formula & case & method & remark & result \\
\hline
scandium incorporated at one Si lattice site 0.4 Å beneath the ZrSi₂(021) surface (Si-terminated) & c shortest, b longest axis (c < a < b) & r2SCAN+rVV10 on rescaled rev-vdW-DF2 geometries & the same calculation in rev-vdW-DF2 missed its lab check on pure metals; run without spin, though it may be magnetic & substitutional energy of Sc at the Si site (μ_Sc and μ_Si from the pure solids) 0.44 eV; energy of the impurity at this site relative to the same kind of site 5.3 Å deep (negative means more stable here) -1.12 eV \\
single I impurity on a subsurface Ni site 1.7 Å deep in ferromagnetic Ni(100) & - & BEEF-vdW on rescaled rev-vdW-DF2 geometries & the same calculation in rev-vdW-DF2 missed its lab check on pure metals; a host atom moved far off its site; metastable, as the impurity lies over 1 eV lower away from the site & E_sub (I from HI(g) − ½ H₂(g), Ni to FM bulk Ni) 2.33 eV; energy of the impurity at this site relative to the same kind of site 5.2 Å deep (negative means more stable here) 0.10 eV \\
single In-for-Si substitution 1.6 Å under the mixed Ni–Si termination of NiSi(010) & lattice parameters b < a < c & r2SCAN+rVV10 on rescaled rev-vdW-DF2 geometries & the same calculation in rev-vdW-DF2 missed its lab check on pure metals; metastable, as a structure with a displaced host atom lies lower & formation energy of substitutional In at the Si site relative to InH₃(g) − 3/2 H₂(g) and Si(s) -0.56 eV; energy of the impurity at this site relative to the same kind of site 5.0 Å deep (negative means more stable here) 0.08 eV \\
hexagonal MoSi₂(10-11), Si-terminated, with one Si at 0.6 Å depth replaced by Pd & - & BEEF-vdW on rescaled rev-vdW-DF2 geometries & the same calculation in rev-vdW-DF2 missed its lab check on pure metals & substitutional energy of Pd at the Si site (μ_Pd and μ_Si from the pure solids) 0.27 eV; energy of the impurity at this site relative to the same kind of site 4.5 Å deep (negative means more stable here) -1.25 eV \\
Si/Ti-terminated C54-TiSi₂(131) with one Ti atom at 4.6 Å depth replaced by Ni & crystal axes a, b, c in order of increasing length & r2SCAN+rVV10 on rescaled rev-vdW-DF2 geometries & the same calculation in rev-vdW-DF2 missed its lab check on pure metals & substitutional formation energy referenced to ferromagnetic solid Ni and to solid Ti 1.95 eV \\
Ru(10-10) with one Ru atom 3.0 Å below the surface replaced by Pd & - & RPBE on rescaled rev-vdW-DF2 geometries & the same calculation in rev-vdW-DF2 missed its lab check on pure metals & substitutional energy of Pd at the Ru site (μ_Pd and μ_Ru from the pure solids) 0.63 eV; energy of the impurity at this site relative to the same kind of site 4.6 Å deep (negative means more stable here) 0.15 eV \\
Pd on Zr's site in amorphous Cu50Zr50 & mean over sites & r2SCAN meta-GGA & not checked against measurements; a learned potential made the glass; only 1 site gave a value & substitution energy relative to bulk Pd and bulk Zr -0.52 eV \\
S substituted for one N atom 4.8 Å below the N-terminated ε-TaN(10-11) surface & - & BEEF-vdW on rescaled rev-vdW-DF2 geometries & the same calculation in rev-vdW-DF2 missed its lab check on pure metals & substitution energy (S taken from gaseous H2S minus H2, N returned to gaseous NH3 minus 3/2 H2) 2.70 eV \\
Mo(100) with one Mo atom 4.6 Å below the surface replaced by Ni & - & r2SCAN+rVV10 on rescaled rev-vdW-DF2 geometries & the same calculation in rev-vdW-DF2 missed its lab check on pure metals; run without spin, though it may be magnetic & substitutional formation energy referenced to ferromagnetic solid Ni and to solid Mo 1.06 eV \\
single Ge-for-Ti substitution 1.1 Å under the mixed Si–Ti termination of Ti₅Si₃(0001) & - & rev-vdW-DF2 & this method missed its lab check on pure metals & substitutional energy of Ge at the Ti site (μ_Ge and μ_Ti from the pure solids) 1.90 eV; energy of the impurity at this site relative to the same kind of site 3.8 Å deep (negative means more stable here) -0.09 eV \\
iridium incorporated at one Si lattice site 3.0 Å beneath the NiSi₂(111) surface (Si-terminated) & - & BEEF-vdW on rescaled rev-vdW-DF2 geometries & the same calculation in rev-vdW-DF2 missed its lab check on pure metals & substitutional energy of Ir at the Si site (μ_Ir and μ_Si from the pure solids) 0.18 eV; energy of the impurity at this site relative to the same kind of site 4.6 Å deep (negative means more stable here) 0.32 eV \\
Ir in place of one Cu atom 2.5 Å below the Cu(110) surface & - & RPBE on rescaled rev-vdW-DF2 geometries & the same calculation in rev-vdW-DF2 missed its lab check on pure metals & substitutional energy of Ir at the Cu site (μ_Ir and μ_Cu from the pure solids) 0.41 eV; energy of the impurity at this site relative to the same kind of site 3.7 Å deep (negative means more stable here) 0.22 eV \\
Ti(0001) with one Ti atom 4.5 Å below the surface replaced by Ge & - & rev-vdW-DF2 & this method missed its lab check on pure metals; magnetic, but relaxed without spin & substitutional energy of Ge at the Ti site (μ_Ge and μ_Ti from the pure solids) -1.63 eV \\
Sc in place of one Pt atom 1.0 Å below the Si-terminated PtSi(011) surface & axes b < a < c, Sc relaxes off the site & r2SCAN+rVV10 on rescaled rev-vdW-DF2 geometries & the same calculation in rev-vdW-DF2 missed its lab check on pure metals & substitutional energy of Sc at the Pt site (μ_Sc and μ_Pt from the pure solids) -0.14 eV; energy of the impurity at this site relative to the same kind of site 4.0 Å deep (negative means more stable here) -0.63 eV \\
Na on Zr's site in amorphous Zr41Si11N48 & mean over sites & RPBE on r2SCAN geometries & not checked against measurements; a learned potential made the glass & substitution energy relative to bulk Na and bulk Zr 2.53 eV \\
Ta substituting for one Al atom in the outermost atomic layer of Al-terminated NiAl(100) & - & rev-vdW-DF2 & this method missed its lab check on pure metals; the clean slab may be magnetic & substitutional energy of Ta at the Al site (μ_Ta and μ_Al from the pure solids) 1.65 eV \\
Zr-site Pd in amorphous ZrB₂ & mean value over the sites sampled & PBEsol on r2SCAN geometries & not checked against measurements; a learned potential made the glass & substitution energy relative to bulk Pd and bulk Zr 1.82 eV \\
substitutional H at the Al site 2.7 Å below the Al-terminated γ-TiAl(110) surface & indices of the four-atom cell, H sits at the side of the vacancy, whose formation is included & RPBE on rescaled rev-vdW-DF2 geometries & the same calculation in rev-vdW-DF2 missed its lab check on pure metals & E_subst(H_Al) relative to ½ H₂(g) and Al(s) 2.19 eV; energy of the impurity at this site relative to the same kind of site 5.5 Å deep (negative means more stable here) 0.08 eV \\
S substituted for one N atom 2.1 Å below the TiN(100) surface & - & BEEF-vdW on rescaled rev-vdW-DF2 geometries & the same calculation in rev-vdW-DF2 missed its lab check on pure metals & substitution energy (S taken from gaseous H2S minus H2, N returned to gaseous NH3 minus 3/2 H2) 2.69 eV; energy of the impurity at this site relative to the same kind of site 4.3 Å deep (negative means more stable here) 0.27 eV \\
Pd_W defect 5.1 Å beneath the Si-terminated surface of tetragonal WSi₂(112) & - & BEEF-vdW on rescaled rev-vdW-DF2 geometries & the same calculation in rev-vdW-DF2 missed its lab check on pure metals & substitutional energy of Pd at the W site (μ_Pd and μ_W from the pure solids) 1.37 eV \\
Ru-site Re in amorphous Ru₃₇Ta₃₇N₂₆ & mean value over the sites sampled & RPBE on r2SCAN geometries & not checked against measurements; a learned potential made the glass; only 2 sites gave a value & substitution energy relative to bulk Re and bulk Ru 0.36 eV \\
single S-for-Si substitution 3.8 Å under the mixed Co–Si termination of CoSi₂(110) & - & BEEF-vdW on rescaled rev-vdW-DF2 geometries & the same calculation in rev-vdW-DF2 missed its lab check on pure metals & reaction energy for substituting S for Si, consuming H₂S(g) and releasing H₂(g) and Si(s) 1.01 eV \\
Ge in place of one Ti atom 5.1 Å below the Si/Ti-terminated TiSi(210) surface & axes b < c < a & rev-vdW-DF2 & this method missed its lab check on pure metals & substitutional energy of Ge at the Ti site (μ_Ge and μ_Ti from the pure solids) 4.07 eV \\
Ni-site Pt in amorphous Ni₆₀Nb₄₀ & mean value over the sites sampled & PBEsol on r2SCAN geometries & not checked against measurements; a learned potential made the glass; only 2 sites gave a value & substitution energy relative to bulk Pt and bulk Ni -0.45 eV \\